compound  symmetry  system  observed  theory  remark  result
gas-phase reaction GaH2(OEt) → GaH2 + OEt  -  -  -  a collision-limit estimate on ωB97M-V//PBE0-D3(BJ)  not checked against measurements  log10 of an upper bound on the high-pressure rate constant in s⁻¹ (200 °C) -23.9; log10 of an upper bound on the high-pressure rate constant in s⁻¹ (300 °C) -16.5; log10 of an upper bound on the high-pressure rate constant in s⁻¹ (400 °C) -11.3
non-crystalline SiC hydrogenated to 42 at.% H (cell formula Si$_{40}$C$_{44}$H$_{60}$)  -  reaction Si-H + NH3 → Si-NH2 + H2 of one molecule with one Si-H bond, attack at Si bearing 1 H and 3 C, leaving H attached to 1 Si, at one 1.49 Å bond selected for a low-energy TS  -  r²SCAN+rVV10  not checked against measurements; the glass is a bond-switching model  energy of the molecule beside the bond before it reacts (relative to the free gas and the empty glass) -0.37 eV
dissociative electron ionisation of an isolated CHClI molecule into CClI⁺, atomic hydrogen and 2 outgoing electrons  -  -  -  ωB97M-V//ωB97X-D3(BJ)  not checked against measurements  thermochemical threshold energy at 0 K 12.38 eV
amorphous InGaZnO4  -  O atom (bonded to 1 In, 1 Ga and 1 Zn; 3.87 Å from the defect) at interstitial H (charge +1; as a hydroxyl; nearest metals Ga at 2.5 Å, Zn at 2.6 Å, Zn at 2.7 Å, In at 2.7 Å and Zn at 3.1 Å)  -  LAK on r²SCAN geometries  such values missed their lab check; a learned potential made the glass  quadrupole coupling C_Q of ¹⁷O 4.48 MHz
reaction CH$_2$CCH* → CH$_2$* + CHC* on Si-terminated IrSi(011) (axes b < a < c)  -  -  -  harmonic transition-state theory on RPBE//rev-vdW-DF2  -  log10 of the forward rate constant in s⁻¹ (200 °C) 0.1; log10 of the forward rate constant in s⁻¹ (300 °C) 2.5; log10 of the forward rate constant in s⁻¹ (400 °C) 4.1; log10 of the backward rate constant in s⁻¹ (300 °C, per site at unit coverages) 5.6
silicon (100) surface (2×1) whose dimers each carry one hydrogen atom and one NH$_2$ group, with all the groups on the same side of the row  -  Hf atom (in Cl3Hf; bonded to 3 Cl, and to 2 N of the surface) of the adsorbed product of the step N-H* + HfCl4 → N-HfCl3* + HCl, surface coverage 0.85 nm⁻²  -  r²SCAN ΔSCF on r²SCAN+rVV10 geometries  its lab check passed, but had no case like this; its calibration, in a metal, may not carry over; the product may have lower forms; less sure, as electrons probably drifted into a level that the hole pulls down; less sure for a transition metal in a compound  core-level Hf 4f7/2 binding energy (from the vacuum level of the adsorbate-free surface, calibrated to one measured line) 20.77 eV
alpha-Si$_3$N$_4$  -  Ir$_{\mathrm{Si}}$, 6c Wyckoff site, 4 N neighbors, mean distance 1.74 Å  -  G0W0 from r²SCAN + r²SCAN relaxation energies  spin-orbit coupling matters here, and is left out; less sure for a partly filled d or f shell; an unsure finite-size correction; a charge may not be stable; the host's gap may be too narrow; not converged with the cell's size; not checked against measurements  transition level above valence band (-2/-3) 4.79 eV
A15 Mo$_3$Sn  -  -  a = 5.094 Å (A15)  r²SCAN  -  lattice constant a 5.0933 Å
hydroxylated α-cristobalite SiO$_2$(101) (single silanols, 4.9 OH/nm²)  -  C atom (in a molecule with no bond to the surface; bonded to 3 H and C; one of 2 alike) of intact adsorbed iPrOH, surface coverage 0.61 nm⁻²  -  r²SCAN on r²SCAN+rVV10 geometries  -  Bader charge of C (ground state) 0.09 e; Bader charge of C (with the core hole, counting its charge) -1.11 e; adsorbate's gain of Bader electrons with the core hole (which overstates the charge transfer) 0.05; range of the initial-state C 1s shifts over the like atoms (highest less lowest) 0.06 eV
elementary step AlF$_2$* + * → AlF* + F* on Rh(111)  -  -  -  harmonic transition-state theory on optB88-vdW//rev-vdW-DF2  the same calculation in rev-vdW-DF2 missed its lab check on barriers  log10 of the forward rate constant in s⁻¹ (200 °C) -0.5; log10 of the forward rate constant in s⁻¹ (300 °C) 1.8; log10 of the forward rate constant in s⁻¹ (400 °C) 3.4; log10 of the backward rate constant in s⁻¹ (300 °C, per site at unit coverages) 11.5
Al1 Ni1  Pm-3m  vacancy-assisted silicon migration, at an Al lattice site with a paired Al vacancy, rich limits bounded by the pure elements or by spontaneously forming vacancies, no competing compounds included  -  r²SCAN  this method missed its lab check; an upper bound; diffusion in real samples may be far faster  activation energy of diffusion with equilibrium vacancies (Ni-rich) 2.88 eV; activation energy of diffusion with equilibrium vacancies (Al-rich) 3.93 eV
gaseous PhPO3H2  -  name: phenylphosphonic acid  -  ωB97M-V//ωB97X-D3(BJ)  not checked against measurements; the ion is at best metastable  adiabatic electron affinity -0.07 eV; anion vertical detachment energy 0.34 eV
gas-phase reaction SnCl2 + H2O → SnCl(OH) + HCl  -  -  -  ωB97M-V  -  magnitude of the transition state's imaginary frequency 97 cm-1; O-H distance in the transition state (breaking bond) 1.648 Å; Sn-Cl distance in the transition state (breaking bond) 3.002 Å; Cl-H distance in the transition state (forming bond) 1.345 Å; Sn-O distance in the transition state (forming bond) 2.039 Å
A-type La$_2$O$_3$  -  H$_{\mathrm{i}}$–O$_{\mathrm{i}}$, charge 0, spin 1/2, about Cs symmetry, nucleus: O with 4 La at 2.35 to 2.50 Å, 2.7 Å from the atom with the most spin  -  r²SCAN on HSE06 geometries  this charge is never the stable one  quadrupole coupling eQVzz/h of ¹⁷O -0.99 MHz; net spin on the atom (in its Voronoi cell) 0.019 electrons
near-interfacial V_O in an amorphous SiO$_2$/InGaZnO$_4$ bilayer, both layers amorphous  -  1.2 Å into the amorphous InGaZnO4 from interface 2, total charge +2, reaction: H in the O vacancy + H on a nearby anion → the vacancy + H2  -  r²SCAN  one path at one site in one model; the bonds that change differ from those named; may include a change elsewhere in the stack; the reactants have a lower arrangement; not checked against measurements  forward barrier 0.76 eV; reaction energy (final less initial state) -0.09 eV
amorphous In-Ga-Zn oxide (In:Ga:Zn = 3:1:1)  -  O atom (neighbours Ga at 2.11 Å (which has 5 O), In at 2.16 Å (6 O), In at 2.17 Å (6 O), In at 2.28 Å (4 O); 3.07 Å from the defect) at an O vacancy (charge +1; the missing O was bonded to 4 In; nearest metals In at 2.1 Å, In at 2.2 Å, In at 2.6 Å, In at 2.6 Å and In at 3.7 Å)  -  r²SCAN  a learned potential made the glass; the structure isn't a minimum in HSE06; it may ionize in a larger cell; this form is never the stable one in HSE06  net s spin on the atom (in its PAW sphere) 0.007 electrons; net p spin on the atom (in its PAW sphere) 0.041 electrons
formation of GeCl$_3$ and SiH$_3$Cl from GeCl$_4$ and SiH$_3$ via gas-phase abstraction  -  -  -  ωB97X-D3(BJ)  -  reaction entropy at 298 K and 1 bar 21.2 J/(mol K); zero-point contribution to the reaction enthalpy 8.1 kJ/mol
two-atom system of uncharged Cr and I in free space  -  lowest state found, impact parameter b = 0, vs. E$_{cm}$  -  scalar-relativistic PBE0  not checked against measurements  distance of closest approach (at 1 eV) 1.933 Å; distance of closest approach (at 3 eV) 1.845 Å; distance of closest approach (at 10 eV) 1.662 Å; distance of closest approach (at 30 eV) 1.424 Å; distance of closest approach (at 100 eV) 1.132 Å; distance of closest approach (at 300 eV) 0.870 Å
the reaction Ru(cymene)(chd)* → Ru(cyclo[CH2CHCHCHCHCH])(cymene)* + H* on Ru(10-11)  -  chd: 1,3-cyclohexadiene, cymene: p-cymene  -  harmonic transition-state theory on RPBE//rev-vdW-DF2  a lower path, on which other bonds change too, may exist; the reactant is unbound in this method, so this means little  log10 of the forward rate constant in s⁻¹ (200 °C) 11.2; log10 of the forward rate constant in s⁻¹ (300 °C) 11.5; log10 of the forward rate constant in s⁻¹ (400 °C) 11.8
adsorption structure of HF on bare, non-hydroxylated β-Mo$_2$N(001)  -  undissociated, 0.69 molecules/nm²  -  r²SCAN+rVV10  the surface is metastable, as it has a lower form  deformation energy of the surface 0.04 eV; deformation energy of the adsorbate 0.08 eV; interaction energy of the deformed adsorbate and surface -0.66 eV; nonlocal dispersion term of the adsorption energy -0.11 eV; zero-point energy change on adsorption 0.02 eV; highest harmonic wavenumber of the adsorbate 2930 cm-1
dissociative electron ionisation of an isolated C$_2$HCl$_3$ molecule into CHClCCl⁺, atomic chlorine and 2 outgoing electrons  -  parent molecule: trichloroethylene  -  ωB97M-V//ωB97X-D3(BJ)  -  thermochemical threshold energy at 0 K 12.39 eV
Cu(100) slab, initially bare, with Cl surface coverage of 7.9 atoms per square nanometre  -  removal of one surface atom as Cu(g), A = 1.01 nm² per surface cell  -  RPBE//r²SCAN+rVV10  not checked against measurements; an upper bound  removal energy (at the easiest site found, with any ligands taken from the surface) 3.07 eV
a free-standing (001) film of 6 cation layers cut from β (C2/m) Ga2O3  -  indexed on a 12.2 × 3.0 × 5.8 Å cell, 2×1 cell, with 2 HF taken up on each face per 37 Å² cell  -  r²SCAN on r²SCAN+rVV10 geometries  not checked against measurements; sensitive to the arrangement of H  magnitude of the difference between its faces' vacuum levels 0.00 eV
gaseous TiFCl2  -  name: dichlorofluorotitanium  -  ωB97M-V//ωB97X-D3(BJ)  -  Ti 3d share of the orbital emptied by vertical ionization 77 %; Ti 4s share of the orbital emptied by vertical ionization 12 %; Cl 3p share of the orbital emptied by vertical ionization 4 %; share of the orbital emptied by vertical ionization that lies outside the free atoms' occupied shells 6 %; root-mean-square radius of the orbital emptied by vertical ionization 1.1 Å